BaIrNiAu (space group R3m, No. 160) was studied in MACE-MPA-0 (machine-learned potential) (remark: without LO-TO splitting), where its highest zone-center phonon equals 196 cm-1.
Within LDA, Ca$_{3}$AlN (space group Pm$\bar{3}$m, No. 221) (remark: without LO-TO splitting) is found to have a highest zone-center phonon of 298 cm-1.
Within PET-OMat-S (machine-learned potential), BaAu (space group R-3m) (remark: without LO-TO splitting) is found to have a highest zone-center phonon of 105 cm-1.
Within HSE06, Co$_{3}$Si (space group P6$_{3}$/mmc, No. 194) (-1.2% strain applied along the [0001] axis) (remark: without LO-TO splitting) is found to have a highest zone-center phonon of 386 cm-1.
Within PET-OMat-S (machine-learned potential), BaCu$_{2}$As$_{2}$ (space group P4/nmm, No. 129) (remark: without LO-TO splitting) is found to have a highest zone-center phonon of 182 cm-1.
Within rVV10, 1T-platinum diselenide (strained +1.5% in shear between [11$\bar{2}$0] and [0001]) (remark: without LO-TO splitting) is found to have a highest zone-center phonon of 206 cm-1.
Within LDA, NaPbIrH6 (space group F-43m) (remark: without LO-TO splitting) is found to have a highest zone-center phonon of 1990 cm-1.
Within PET-MAD-S 1.6 (machine-learned potential), α-tantalum hemicarbide (space group P$\bar{3}$m1, No. 164) (remark: without LO-TO splitting) is found to have a highest zone-center phonon of 607 cm-1.
PtNi$_{2}$Pb (space group I$\bar{4}$m2, No. 119) was studied in MACE-MPA-0 (machine-learned potential) (remark: without LO-TO splitting), where its highest zone-center phonon equals 153 cm-1.
ScMoCr4 (space group F-43m) was studied in r2SCAN (remark: without LO-TO splitting), where its highest zone-center phonon equals 403 cm-1.
Within PET-OMat-S (machine-learned potential), AgIr$_{7}$ (space group P4/mmm, No. 123) (-1% equibiaxial strain in (110)) (remark: without LO-TO splitting) is found to have a highest zone-center phonon of 203 cm-1.
Ba$_{3}$B$_{2}$Hf$_{3}$O$_{12}$ (space group P$\bar{6}$2m, No. 189) was studied in r²SCAN+D3(BJ)-ATM (remark: without LO-TO splitting), where its highest zone-center phonon equals 1344 cm-1.
NaCl-type magnesium selenide (+3% equibiaxial strain in (110)) was studied in PBEsol (remark: without LO-TO splitting), where its highest zone-center phonon equals 179 cm-1.
Ba$_{2}$TlTaO$_{6}$ (space group Fm$\bar{3}$m, No. 225) was studied in r²SCAN+D3(BJ)-ATM (remark: without LO-TO splitting), where its highest zone-center phonon equals 813 cm-1.
cubic antiperovskite Ca$_{3}$SnO (+0.75% equibiaxial strain in (110)) was studied in HSE06 (remark: without LO-TO splitting), where its highest zone-center phonon equals 288 cm-1.
Within PBEsol, Co$_{8}$N (space group Fm$\bar{3}$m, No. 225) (strained +3% in shear between [001] and [110]) (remark: without LO-TO splitting) is found to have a highest zone-center phonon of 616 cm-1.